DFT results

Within PBEsol, one Ir atom adsorbed on the Ru(0001) slab with an applied equibiaxial tensile strain of 1.5% (remark: not checked against measurements) is found to have an adatom migration barrier for hopping in the most favourable direction of 0.640 eV.
Within r2SCAN+rVV10, a single W adatom on two layers of pseudomorphic W on Mo(110) (remark: not checked against measurements; the added element's arrangement is assumed) is found to have an adatom migration barrier for hopping in the most favourable direction of 0.947 eV.